{"compound": "GeBi2Te4 on antimonene", "method": "HSE06 with r2SCAN's spin-orbit shift", "computed lower sheet's gap [eV]": 1.47}
{"compound": "cubic KMgF₃ (100)/tetragonal La₂O₂Te (102) heterojunction", "method": "r2SCAN+rVV10 with HSE06 band edges", "valence offset (film less substrate) [eV]": -5.70, "conduction offset (film less substrate) [eV]": 1.48}
{"compound": "cubic SrO (100) covered by cubic Nb₃Pt (100)", "method": "r2SCAN+rVV10", "remark": "this method failed a lab check: work of separation", "work of separation [J/m²]": 1.69}
{"compound": "MoS₂/ZrS₂ vdW heterojunction", "method": "HSE06 with r2SCAN's spin-orbit shift", "computed lower sheet's gap [eV]": 1.98, "computed upper sheet's gap [eV]": 2.07}
{"compound": "fluorite-type HgF₂ (100) covered by tetragonal CoSn₂ (110)", "method": "r2SCAN+rVV10", "shortest distance across [Å]": 2.03, "interface dipole [eV]": -2.63}
{"compound": "Pt3Sn(111) on ZrSiO4(100) (zircon structure)", "method": "r2SCAN+rVV10", "remark": "this method failed a lab check: a work of adhesion's change between two substrates", "work of separation [J/m²]": 0.790, "work of adhesion (at most twice the metal's surface energy) [J/m²]": 0.788, "contact angle [degrees]": 123}
{"compound": "junction between GeSn (12.5% Sn) and Si₀.₀₆₂₅Ge₀.₈₄₃₇₅Sn₀.₀₉₃₇₅, coherently strained to (001)-oriented Ge₀.₉Sn₀.₁", "method": "HSE06+SOC", "electron barrier from the first layer into the second [eV]": 0.128, "hole barrier from the first layer into the second [eV]": 0.0751, "computed first layer's gap [eV]": 0.259, "computed second layer's gap [eV]": 0.462}
{"compound": "monoclinic Te₂O₅ (001) covered by wolframite InNbO₄ (010)", "method": "r2SCAN+rVV10", "work of separation [J/m²]": 1.13, "shortest distance across [Å]": 2.10, "interface dipole [eV]": -0.309}
{"compound": "Ta (110)–SrHfO₃ (001) interface", "method": "r2SCAN+rVV10", "spacing [Å]": 1.75}
{"compound": "triclinic W₉Nb(11-1) surface", "space_group": "P-1", "method": "r2SCAN", "surface energy [J/m2]": 3.76}
{"compound": "F-43m ZnS(111)B on P63/m Si3N4(0001), fit 2", "method": "r2SCAN+rVV10", "work of separation [J/m²]": 2.00, "shortest distance across [Å]": 1.98, "interface dipole [eV]": -0.153}
{"compound": "Fm-3m Na2Se(111) on R-3m NiBr2(0001)", "method": "r2SCAN+rVV10 with HSE06 band edges", "valence offset (film less substrate) [eV]": 1.87, "conduction offset (film less substrate) [eV]": 1.54}
{"compound": "TiO₂ (110) (P4₂/mnm)/4H SiC (10-10) heterojunction", "method": "r2SCAN+rVV10 with HSE06 band edges", "valence offset (film less substrate) [eV]": -1.33, "conduction offset (film less substrate) [eV]": -1.10}
{"compound": "rhombohedral GaF₃ (0001) covered by hexagonal Ta₂GaC (0001), coincidence cell 2", "method": "r2SCAN+rVV10", "remark": "this method failed a lab check: work of separation", "work of separation [J/m²]": 2.78}
{"compound": "WTeS/Mo₀.₂₅W₀.₇₅Te₂ vdW heterojunction", "method": "r2SCAN+rVV10 with HSE06 band edges", "remark": "this method failed a lab check: barrier for holes", "hole barrier from the lower sheet into the upper [eV]": 1.12}
{"compound": "hexagonal MgTe (10-10) covered by orthorhombic YF₃ (101)", "method": "r2SCAN+rVV10", "work of separation [J/m²]": 0.577, "shortest distance across [Å]": 1.95, "interface dipole [eV]": -1.40}